First-principles data

Calculations on Ir2EuP2 (P3_221) with Boltzmann equation in r²SCAN yield a fraction of the phonon thermal conductivity carried by interband tunneling at room temperature (r2SCAN BTE) of 1.67 % and a mean relative phonon linewidth at room temperature (BTE, r2SCAN) of 0.59 %.
Calculations on ZnSiN2 (I-42d) with HSE yield a calculated band gap of 4.59 eV.
With r²SCAN+rVV10, we obtain for CdI2-type SiS2 (P-3m1) a BTE-calculated LTC along the a axis at room temperature using r2SCAN of 35.53 W m⁻¹ K⁻¹, a lattice contribution to the thermal conductivity along b at room temperature (Boltzmann transport, r2SCAN meta-GGA) of 35.53 W m⁻¹ K⁻¹, a c-axis κ_lat at room temperature from first-principles Boltzmann transport (r²SCAN) of 2.90 W m⁻¹ K⁻¹, a MFP below which phonons contribute 50% of κ_lat at room temperature (r²SCAN, BTE) of 29.9 nm, an isotropic average of the lattice thermal conductivity tensor at room temperature without isotopic disorder (phonon Boltzmann equation, r2SCAN meta-GGA) of 24.99 W m⁻¹ K⁻¹ and a 4-phonon to total scattering rate ratio for heat-carrying modes (phonon BTE, r2SCAN, 300 K) of 3.6 %.
With r²SCAN, we obtain for PrKSiSe4 (P2_1) a shear modulus of 13 GPa and a Young's modulus of elasticity of 32 GPa.